HSE predicts that oxygen vacancy in amorphous In–Sc–O (In:Sc = 5:1) (remark: a learned potential made the glass; not checked against measurements; the RPA puts such levels lower in energy; leaves out sites that trap nothing; at some sites another trap is over 1 eV lower) has a standard deviation over sites of the transition level (+2/0) of 0.50 eV, a standard deviation over sites of the transition level (+2/0, after any downhill hop at each charge) of 0.34 eV and a standard deviation over sites of the transition level (+2/0, with both charges kept at one site) of 0.30 eV.
HSE06 (relaxed in HSE06) predicts that hydrogen interstitial defect in amorphous In-Mg-Zn oxide of metal composition In:Mg:Zn = 3:1:2 (remark: a learned potential made the glass; not checked against measurements; the RPA puts such levels lower in energy; some of its traps are shallow in r2SCAN, and may ionise in a larger cell) has a standard deviation over sites of the transition level (+1/-1) of 0.28 eV and a standard deviation over sites of the transition level (+1/-1, after any downhill hop at each charge) of 0.29 eV.
HSE06 (relaxed in HSE06) gives hydrogen interstitial defect in amorphous Al-Sn-Zn oxide of metal composition Al:Sn:Zn = 1:2:4 (remark: a learned potential made the glass; not checked against measurements; the RPA puts such levels lower in energy; some of its traps are shallow in r2SCAN, and may ionise in a larger cell) a standard deviation over sites of the transition level (+1/-1) of 0.23 eV and a standard deviation over sites of the transition level (+1/-1, after any downhill hop at each charge) of 0.28 eV.
HSE predicts that O-site vacancy in amorphous quaternary In–Sn–Zn–O, In:Sn:Zn = 1:1:1 (remark: a learned potential made the glass; not checked against measurements; the RPA puts such levels lower in energy; leaves out sites that trap nothing; some of its traps are shallow in r2SCAN, and may ionise in a larger cell) has a standard deviation over sites of the transition level (+2/0) of 0.42 eV, a standard deviation over sites of the transition level (+2/0, after any downhill hop at each charge) of 0.34 eV and a standard deviation over sites of the transition level (+2/0, with both charges kept at one site) of 0.33 eV.